{"formula": "clean W(110) vs. a-Si3N4 bearing 4.3 NH2/nm² and 4.3 NH/nm²", "case": "initial uptake of bis(cyclopentadienyl)dihydridomolybdenum after the inhibitor bis(dimethylamino)dimethylsilane (100 Pa; a layer with a one-molecule gap in each cell wherever it stays), precursor pressure of 10 Pa", "xc": "transition-state theory on rev-vdW-DF2//r2SCAN+rVV10 (no better than guessing on published processes)", "remark": "this method missed its lab check on sticking probabilities; first steps on ideal surfaces, not a film's selectivity; one patch of a glass that a learned potential made; the slab has a lower form; this approach missed its lab check on selectivity; uptake on W(110) may be too high", "log10 of the uptake rate ratio of W(110) to Si3N4 at 150 °C": 21.3, "log10 of the uptake rate ratio of W(110) to Si3N4 at 250 °C": 18.3, "log10 of the uptake rate ratio of W(110) to Si3N4 at 350 °C": 16.2}
{"formula": "B at the Σ3 (111)[1-10] symmetric tilt grain boundary (coherent twin) in fcc Ir", "case": "1.3 solute atoms per nm²", "xc": "RPBE", "remark": "the same calculation in r2SCAN missed its lab check; the solute's site lies off the boundary plane", "minimum segregation energy over all sites, relative to the most stable bulk Ir site (negative if bound) [eV]": 0.02}
{"formula": "gas-phase dissociation TiCp(NH2)3 → Ti(NH2)3 + Cp", "xc": "PBE0-D3(BJ)//ωB97X-D3(BJ)", "remark": "not checked against measurements", "bond dissociation energy (BDE) at 0 K [eV]": 3.20}
{"formula": "copper dialuminide", "sg": "I4/mcm", "case": "(301)-oriented surface, outer planes as cut: Al/Al/Cu/Al at depths of 0.0/0.1/0.5/0.9 Å, axes: 6.0 × 6.0 × 4.9 Å", "xc": "rev-vdW-DF2", "remark": "not checked against measurements", "work function Φ [eV]": 4.26}
{"formula": "amorphous indium gallium zinc oxide with an atomic ratio of In:Ga:Zn = 4:2:3", "case": "Ga atom (bonded to 4 O; 3.94 Å from the defect) at an O vacancy holding one H (charge +1; as H on metal; the missing O was bonded to 2 In and 2 Zn; nearest metals In at 2.0 Å, Zn at 2.2 Å, In at 2.3 Å, Zn at 2.6 Å and In at 3.4 Å)", "xc": "r²SCAN", "remark": "such values missed their lab check; a learned potential made the glass", "⁷¹Ga C_Q [MHz]": -18.7, "η_Q": 0.71}
{"formula": "isolated neutral Sc–In atom pair", "case": "lowest state identified, negative values mean the indium end is negative", "xc": "scalar-relativistic r2SCAN", "electric dipole moment at an internuclear distance of 1.3 Å [D]": -1.82, "electric dipole moment at an internuclear distance of 1.4 Å [D]": -2.06, "electric dipole moment at an internuclear distance of 1.5 Å [D]": -2.10, "electric dipole moment at an internuclear distance of 1.6 Å [D]": -3.52, "electric dipole moment at an internuclear distance of 1.8 Å [D]": -2.26, "electric dipole moment at an internuclear distance of 2 Å [D]": -2.10}
{"formula": "Si(OH)3(OCH3) + HF reaction yielding CH3OH + SiF(OH)3 in water", "case": "pure water as a continuum only, non-dissociated solutes at 1 mol/L", "xc": "LC-ωPBE-D3(BJ)/SMD//B3LYP-D4", "remark": "checked against only a few measurements; the continuum hydrates HF too weakly", "Δ_rG(25 °C) [kJ/mol]": -42.4}
{"formula": "substitutional N at the O site in a-InGaZnO with In:Ga:Zn = 2:2:1", "case": "O site originally coordinated by two Ga at 1.83 and 1.99 Å and one In at 2.14 Å", "xc": "HISS", "remark": "a learned potential made the glass; not checked against measurements, and a related check on crystals missed; one site in one model", "E_CBM - E(+/-) [eV]": 1.42, "E(+/-) - E_VBM [eV]": 1.92}
{"formula": "the reaction Si3H8* → SiH3SiHSiH3* + H* on Si-terminated hexagonal MoSi2(10-11)", "xc": "harmonic transition-state theory on rev-vdW-DF2", "remark": "this method missed its lab check on barriers; the saddle is mainly another motion than the bond's breaking", "log₁₀ of the forward rate constant k_f (s⁻¹) at 200 °C": 10.4, "log₁₀ of the forward rate constant k_f (s⁻¹) at 300 °C": 10.7, "log₁₀ of the forward rate constant k_f (s⁻¹) at 400 °C": 10.9, "base-10 logarithm of the per-site reverse rate constant in s⁻¹ at 300 °C and unit coverages": 1.4, "base-10 logarithm of the reactive sticking coefficient at 300 °C": -1.3}
{"formula": "interstitial O at the asymmetric 61.9° grain boundary (1 -5 5)/(-7 -1 1) (Σ17) in fluorite CoSi2", "case": "site ranked 26 of 77 from the most stable by a learned potential, 0.99 solute atoms per nm²", "xc": "r2SCAN + Landauer transport", "remark": "this method missed its lab check on pure metals' clean boundaries; may depend on the cell's size; may not be converged", "segregation-induced change in GB specific resistance [fΩ m²]": 0.060, "RA [fΩ m²]": 3.03, "mean electron reflectivity seen from the (1 -5 5) grain [%]": 70.9, "mean electron reflectivity seen from the (-7 -1 1) grain [%]": 70.6, "Landauer G/A [×10¹⁵ S/m²]": 0.2332}
{"formula": "Si(100)-(2×1):H with H–Si–Si–H dimers", "case": "surface Si atom (bonded to H and 2 Si, and to O of the adsorbate; 0.1 Å above the adsorbate-free surface's top heavy atom) beside reacted EtCOOH (inserted into a surface Si-Si bond), at a coverage of 0.85/nm²", "xc": "r2SCAN+rVV10", "remark": "other products may be lower", "Si–H bond length [angstrom]": 1.49, "shortest Si-Si bond distance [angstrom]": 2.33, "largest bond length d(Si–Si) [angstrom]": 2.37, "Si–O(ads) bond length [angstrom]": 1.66}
{"formula": "the aqueous half-reaction [Ru(NH3)2(H2O)4]³⁺ + e⁻ ⇌ [Ru(NH3)2(H2O)4]²⁺", "xc": "ωB97M-V/SMD//B3LYP-D4 with 12 explicit outer waters", "remark": "the method's mean absolute error on like measurements is 0.19 V", "standard reduction potential vs. SHE [V]": 0.28}
{"formula": "the gas-phase dissociative ionization e⁻ + tBuSH → CH3C(CH2)(CH3)SH + H⁺ + 2 e⁻", "case": "parent molecule: tert-butanethiol", "xc": "ωB97M-V//ωB97X-D3(BJ)", "remark": "not checked against measurements", "thermochemical onset at 0 K [eV]": 17.73}
{"formula": "Sb-doped 4H-SiC (P6₃mc, 1.56% of C sites substituted, 7.6×10²⁰ cm⁻³)", "case": "neutral dopant in a periodic supercell, hexagonal site with 4 Si neighbors, undoped r2SCAN lattice parameters, 3m site symmetry, without SOC", "xc": "TASK on r2SCAN geometries", "remark": "not checked against measurements; another form is close in energy, and other methods may prefer it", "energy shift of the bottom of the conduction band on doping, with the cores of the host atoms lined up [eV]": -0.114, "retained spectral weight at the conduction band minimum (CBM) [%]": 91, "Sb contribution to the conduction band minimum [%]": 2.8}
{"formula": "wurtzite aluminum nitride", "case": "H_{N}, charge state 0, off-center H resembling a vacancy-interstitial pair, defect density 1e20 cm⁻³", "xc": "r2SCAN + T-matrix and Boltzmann transport", "remark": "this method missed its lab check", "average phonon-defect relaxation rate 1/τ at 2 THz, mass mismatch only [ns⁻¹]": 0.024, "average phonon-defect relaxation rate 1/τ at 3 THz, mass mismatch only [ns⁻¹]": 0.12, "average phonon-defect relaxation rate 1/τ at 4 THz, mass mismatch only [ns⁻¹]": 0.35, "average phonon-defect relaxation rate 1/τ at 6 THz, mass mismatch only [ns⁻¹]": 1.6, "average phonon-defect relaxation rate 1/τ at 8 THz, mass mismatch only [ns⁻¹]": 7.4, "average phonon-defect relaxation rate 1/τ at 12 THz, mass mismatch only [ns⁻¹]": 6.0}
{"formula": "clean (110) surface of molybdenum", "case": "reaction MoOCl4 → MoCl4* + O*, slab cell with a surface area of 1.12 nm²", "xc": "RPBE//r2SCAN+rVV10", "remark": "r2SCAN+rVV10 missed its lab check on barriers; a higher saddle may lie on the way; a structure isn't fully relaxed; an unconfirmed saddle", "apparent barrier (transition state vs. separated reactants) [eV]": -3.51}
{"formula": "α-quartz silica", "sg": "P3_221", "case": "Ir_{Si}, total magnetization (μB): 1 for q = +2, 0 for q = +1", "xc": "r²SCAN", "remark": "one charge would lose its carrier to a band", "total mass-weighted distortion ΔQ (+2/+1) [amu^½ Å]": 3.47, "largest single-atom relaxation between charge states +2 and +1 [angstrom]": 0.31}
{"formula": "clean (110) surface of tungsten", "case": "reaction TaCl5 → TaCl4* + Cl* at a full inhibitor layer of (dimethylamino)trimethylsilane (bound by SiMe3(NMe2) → SiC5H14N* + ½ H2; 2.0 per nm²), less one molecule per cell,, slab cell with a surface area of 1.48 nm²", "xc": "optB88-vdW//r2SCAN+rVV10", "remark": "not checked against measurements", "apparent barrier (transition state vs. separated reactants) [eV]": -3.81, "barrier height measured from the adsorbed state [eV]": 0.81, "E(adsorbed products) − E(separated reactants) [eV]": -4.92}
{"formula": "gas-phase reaction HfCl3(NHiPr) → HfCl3(NH2) + propene", "xc": "transition-state theory on PBE0-D3(BJ)", "remark": "not checked against measurements", "lg(k∞/s⁻¹) at T = 200 °C": -17.6, "lg(k∞/s⁻¹) at T = 300 °C": -12.0, "lg(k∞/s⁻¹) at T = 400 °C": -8.1}
{"formula": "[TeO2F4]²⁻ dissolved in water", "case": "singlet with an octahedral ligand arrangement", "xc": "ωB97M-V/SMD//B3LYP-D4 with 12 explicit outer waters", "net intrinsic atomic orbital charge of the outer-sphere water molecules [e]": -0.43}
{"formula": "RhAl", "sg": "Pm-3m", "case": "C trapped at a vacancy of Rh, C next to 4 Al and 1 Rh", "xc": "r²SCAN", "remark": "rough, from a coarse k-mesh", "defect relaxation volume [Å³]": 0.9}
{"formula": "the reaction Ti(NH3)CpCl2* → TiCpCl2* + NH3* on N/Ti-terminated TiN(100)", "xc": "r2SCAN+rVV10//rev-vdW-DF2", "remark": "the same calculation in rev-vdW-DF2 missed its lab check", "activation energy from the adsorbed reactant [eV]": 0.04}
{"formula": "Bi(OtBu)3 adsorbed on hydroxylated α-Al2O3(0001), with 15.3 bridging OH per nm²", "case": "adsorbed as the whole molecule, 0.73 per square nanometre", "xc": "rev-vdW-DF2//r2SCAN+rVV10", "remark": "not checked against measurements", "adsorbate binding energy E_b (more negative = stronger binding) [eV]": -1.62}
{"formula": "Y–Ga co-doped polar o-phase Hf0.5Zr0.5O2 (Pca2_1) with Y on 6.25% and Ga on 6.25% of cation sites, compensated by vacancies on 3.12% of O sites", "case": "fully relaxed, one Hf14Zr14Y2Ga2O62 SQS, uniform shift-across (SA) switching path through Pbcm, O passing through the cation planes", "xc": "PBEsol", "remark": "the same calculation in r2SCAN+rVV10 missed its lab check; real films switch at far lower fields", "intrinsic coercive field from the maximum slope of the switching path, forward [MV/cm]": 19.1, "E_c (intrinsic, max. path slope, backward) [MV/cm]": 10.7}